Computed values

1. a-La<sub>2</sub>O<sub>3</sub>/a-SiO<sub>2</sub> interface with a nearby oxygen vacancy, at a depth of 0.3 Å in amorphous SiO<sub>2</sub> from interface 1, with 2 La and 1 Si nearest neighbors, E<sub>F</sub> = E<sub>VBM</sub> of a-La<sub>2</sub>O<sub>3</sub>, relative to molecular O<sub>2</sub>: HSE06 (remark: one site in one model; not converged with the cell's size; not checked against measurements) defect formation energy in charge state +2 0.79 eV
2. gaseous P(NEt2)2(OH), name: bis(diethylamino)(hydroxy)phosphine: ωB97X-D3(BJ) shortest P–N bond length (central atom to ligand) 1.672 Å, longest center-to-ligand P–N distance 1.709 Å, distance between P and O 1.665 Å, angle N-P-N 100 degrees, N-P-O bond angle (min.) 94 degrees, maximum N-P-O angle 105 degrees
3. HI adsorbed on the Si-terminated Mo<sub>3</sub>Si(110) surface pre-covered by 5.9 I nm⁻², 1.35 nm² surface supercell: optB88-vdW//rev-vdW-DF2 (remark: the same calculation in rev-vdW-DF2 missed its lab check on clean surfaces; an adsorbed state may be short-lived; it binds differently on the clean surface) shift in adsorption energy vs. the clean surface (positive if weaker) 0.28 eV
4. hexagonal La<sub>2</sub>O<sub>3</sub>, defect pair of nitrogen on the oxygen site and silicon on the lanthanum site (N<sub>O</sub>–Si<sub>La</sub>), charge +1, spin 1/2, on the O site with 6 La at a mean 2.73 Å, about Cs symmetry, nucleus: O with 1 Si at 1.65 Å and 3 La at 2.67 to 2.82 Å, 3.15 Å from the atom with the most spin, mean of 2 alike: HSE06 (remark: this charge is never the stable one) site-projected net spin of p character (PAW sphere) 0.011 electrons
5. InMe3 adsorbed on α-cristobalite SiO2(101) with 4.9 NH2 per nm², molecularly adsorbed at 0.61 per nm²: RPBE-D3//r2SCAN+rVV10 (remark: not checked against measurements; the surface is metastable, as it has a lower form) binding energy to the surface (negative if bound) -0.98 eV
6. a C dangling bond (backed by three C, a C on a Si site of the top layer) near the interface of SiO2 on the polar faces of 4H-SiC (model 4), 0.9 Å into the 4H-SiC from interface 1, the Si face, (0001), of 4H-SiC against SiO2, total charge 0, reaction: C-Cl + H2O → C-OH + HCl: r2SCAN+rVV10 (remark: one path at one site in one model; an end point may not be fully relaxed; not checked against measurements) barrier height for the reverse reaction 2.08 eV
7. bare Cu(111), surface Cu atom (bonded to 9 Cu, and to O of the adsorbate; 0.1 Å above the adsorbate-free surface's top heavy atom; one of 2 alike) beside intact adsorbed Si(OMe)4, coverage 1.14 per nm²: r2SCAN on r2SCAN+rVV10 geometries Bader charge on Cu in the ground state 0.13 e, q<sub>Bader</sub>(Cu) with the core hole (hole charge included) 0.62 e
8. inward diffusion of H at the ferromagnetic Ni(100) surface, from the most stable adsorbed state of H to its most stable absorbed state at depth ≤ 2.15 Å, at 1.8 atoms/nm²: rev-vdW-DF2 (remark: this method missed its lab check) overall activation barrier E<sub>a</sub> (not ZPE-corrected) 1.02 eV, ZPE correction to E<sub>a</sub> 0.07 eV, pre-exponential factor at 300 °C 5.6e+12 s⁻¹
9. reaction Sc(MeCp)3* + H* → Sc(MeCp)2* + MeCpH* on Sc/Si-terminated ScSi(010) (axes c < a < b), MeCpH: 1-methylcyclopentadiene: harmonic transition-state theory on optB88-vdW//rev-vdW-DF2 (remark: the same calculation in rev-vdW-DF2 missed its lab check on barriers; the saddle is only one stage's, and another may be higher; DFT didn't follow the whole path) log10 of the site-normalized backward rate constant in s⁻¹ at unit coverages, 300 °C 0.2
10. W_Ga with added H near the a-SiO<sub>2</sub>/a-InGaZnO<sub>4</sub> interface, 0.3 angstroms inside the InGaZnO<sub>4</sub> (amorphous) from interface 1: r2SCAN (remark: one site in one model; the passivant doesn't stay bonded at the defect; its depth differs with its charge; this method missed its lab check) O–H interatomic distance, q = +4 0.983 Å, harmonic-approximation O-H stretch wavenumber ν̃ at q = +4 3335 1/cm, anharmonic O–H stretching frequency, charge state +4 3016 1/cm, harmonic ω(O-D) at charge state +4 2428 1/cm, anharmonic O-D stretch wavenumber at charge state +4 2261 1/cm
11. diffusion of the pair of substitutional Cl and a vacancy on Si sites along the (114)[1-10] symmetric tilt grain boundary in C11b WSi2: PBEsol (remark: not checked against measurements) defect formation energy at the boundary minus that of the same defect in bulk WSi<sub>2</sub> -2.87 eV
12. HfO2 (Pca21), N on O's site next to N on O's site, charge -1, spin 1/2, on the O site with 3 Hf at a mean 2.10 Å and the O site with 4 Hf at a mean 2.18 Å, about C1 symmetry, nucleus: N with 4 Hf at 2.08 to 2.17 Å, part of the defect, 2.77 Å from the atom with the most spin: PBEsol on HSE06 geometries (remark: this charge is never the stable one; the electron may be partly the host's own) isotropic hyperfine parameter A<sub>iso</sub> of ¹⁴N 7.53 MHz, axial part b of the ¹⁴N hyperfine interaction (A∥ = a<sub>iso</sub> + 2b) 4.57 MHz, quadrupolar coupling constant C<sub>Q</sub> for nitrogen-14 1.35 MHz, spin density integrated over the atom's Voronoi cell 0.093 electrons
13. reaction Si<sub>3</sub>H<sub>8</sub>* + F* → SiH<sub>3</sub>SiH<sub>2</sub>SiH<sub>2</sub>* + HF* on Si/Ti-terminated C54-TiSi<sub>2</sub>(131) (axes a < b < c): harmonic transition-state theory on rev-vdW-DF2 (remark: this method missed its lab check on barriers; only an estimate, as no saddle converged; further bonds break past the saddle) log10(k<sub>f</sub>/s⁻¹) at 200 °C, per site at unit coverages -7.1, log10(k<sub>f</sub>/s⁻¹) at 300 °C, per site at unit coverages -3.5, log10(k<sub>f</sub>/s⁻¹) at 400 °C, per site at unit coverages -0.9
14. V_O near the Al<sub>2</sub>O<sub>3</sub>/Ge(001) interface, within the amorphous Al<sub>2</sub>O<sub>3</sub> layer, 6.0 Å from its boundary with the upper (001) face of Ge (interface 1), bonded neighbors of the site: 3 Al: r2SCAN (remark: one site in one model; one charge is only metastable; includes a wider rearrangement of the stack; the same calculation in HSE06 missed its lab check) E(+1/0) − E<sub>V</sub>, with E<sub>V</sub> of Ge 1.15 eV
15. amorphous oxide with a metal composition of In:Ga:Zn = 2:1:3, O atom (of a hydroxyl; neighbours Zn at 2.00 Å (which has 4 O), Zn at 2.04 Å (4 O), In at 2.46 Å (6 O); H at 0.995 Å; 1.0 Å from the defect) at interstitial H (charge +1; as a hydroxyl; nearest metals Zn at 2.5 Å, Zn at 2.5 Å, Zn at 2.6 Å, In at 2.7 Å and In at 3.2 Å): HSE06 on r2SCAN geometries (remark: such values missed their lab check; a learned potential made the glass; includes a lasting rearrangement of the glass) ¹⁷O QCC (C_Q) -4.48 MHz, asymmetry parameter of the nuclear quadrupole interaction 0.20
16. bare RuAl(110), C atom (bonded to 2 H and C, and to Ru of the surface) of intact adsorbed (2,4-dimethylpentadienyl)(ethylcyclopentadienyl)ruthenium, coverage 1.00 per nm²: r2SCAN ΔSCF on r2SCAN+rVV10 geometries (remark: its lab check passed, but had no case like this; partly dissociated, with a bond stretched by over 18%) C 1s core-level binding energy relative to E<sub>F</sub> (calibrated against one experimental peak) 283.88 eV
17. ZnO (space group P63mc) doped with 2.6×10²¹ cm⁻³ As (6.25% of the Zn sublattice), neutral-dopant supercell, cell held at the pristine r2SCAN lattice, mirror-only site symmetry, spin-orbit coupling omitted: r2SCAN (remark: not checked against measurements) ε<sub>F</sub> − ε<sub>c</sub> for the undoped host with a jellium background at matched electron concentration 1.785 eV
18. the reaction MoO2(acac)2* → MoO(acac)2* + O* on Mo(321) precovered with 1.2 acac per nm², 1.67 nm² cell, acac: acetylacetonate: harmonic transition-state theory on rev-vdW-DF2 (remark: this method missed its lab check on clean surfaces' barriers; the saddle has no imaginary mode on a rigid slab; may be too fast, as any rise to the separated fragments isn't counted) 200 °C forward rate constant, log10(k/s⁻¹) 5.4, 300 °C forward rate constant, log10(k/s⁻¹) 6.6, 400 °C forward rate constant, log10(k/s⁻¹) 7.5, log10 γ (reaction probability per gas-phase collision with the surface, no blocking by the layer, 300 °C) 0.0
19. F-43m phase of SiGe with Cd-for-Si substitution at 6.25% of the Si positions (doping level 1.5×10²¹ cm⁻³), non-SOC calculation, ordered alloy host at its undoped r2SCAN lattice constants, periodic neutral impurity array: HSE06 on r2SCAN geometries (remark: this method missed its lab check) plasma effective mass of holes (undoped host, rigid bands, same carrier density) 0.388 m₀, unscreened Drude plasma frequency of the pure host with equivalent rigid-band hole doping 3.23 eV
20. aqueous conversion of [WO2(C4H4O5)(OH)]⁻ (distorted octahedral, singlet, ligand bound by 1 alcohol O and 2 carboxyl O, protonated at carboxyl O) to [WO2(C4H4O5)(OH)]⁻ (trigonal bipyramidal, singlet, ligand bound by 1 alcohol O and 1 carboxyl O, protonated at carboxyl O), ligand, in any protonation state: L-malate: PBE0-D3(BJ)/SMD//B3LYP-D4 with no outer waters (remark: not checked against measurements) ΔG° at 25 °C 7.1 kJ/mol
21. AlN (P6<sub>3</sub>mc, #186), Al-site Sc at an a-type TED, Burgers vector 1/3⟨11-20⟩, line along [0001], glide plane (1-100), core structure: 4 ring, one defect per 10.0 Å of line: r2SCAN shortest interatomic distance from Sc in the bulk crystal (charge state 0) 2.04 Å, Lowdin charge of Sc, bulk defect in charge state 0 1.18 e, bulk defect relaxation volume (q = 0) 7.1 Å3
22. Si-H bond cleavage of cluster Si(GeH<sub>3</sub>)<sub>3</sub>-H (SiGe model) by H2O(aq) helped by H<sub>3</sub>PO<sub>4</sub>, 3 more waters included explicitly, 1 mol dm⁻³ etchant, proceeds directly with no adduct: ωB97M-V/SMD//B3LYP-D4 (remark: this method missed its lab check) gas-phase electronic contribution to the activation free energy at 25 °C 95.4 kJ/mol, implicit solvation term in ΔG‡ (25 °C) -2.0 kJ/mol, zero-point energy contribution to the Gibbs free energy of activation at 25 °C -5.2 kJ/mol, thermal enthalpy part of the Gibbs energy barrier at 25 °C -0.6 kJ/mol, contribution of the entropy of activation to ΔG‡ at 25 °C (−TΔS‡) 59.9 kJ/mol
23. amorphous Ga2O3, Ga atom (bonded to 5 O; 3.99 Å from the defect) at an O vacancy (charge 0; the missing O was bonded to 3 Ga; nearest metals Ga at 1.4 Å, Ga at 1.5 Å, Ga at 2.3 Å, Ga at 3.3 Å and Ga at 3.3 Å): HSE06 on r2SCAN geometries (remark: such values missed their lab check; a learned potential made the glass) nuclear quadrupole coupling constant C_Q of ⁷¹Ga -14.2 MHz
24. amorphous oxide with a metal composition of In:Ga:Zn = 3:2:1, O atom (bonded to 2 In, 1 Ga and 1 Zn; 3.06 Å from the defect) at an O vacancy holding one H (charge -1; as H on metal; the missing O was bonded to 2 In and 2 Ga; nearest metals Ga at 1.6 Å, Ga at 1.7 Å, In at 2.5 Å, In at 2.9 Å and In at 3.5 Å): LAK on r2SCAN geometries (remark: such values missed their lab check; a learned potential made the glass; metals trap two of the electrons, and in HSE06 such forms are almost never as stable as charge +1; includes a lasting rearrangement of the glass) ¹⁷O QCC (C_Q) -2.49 MHz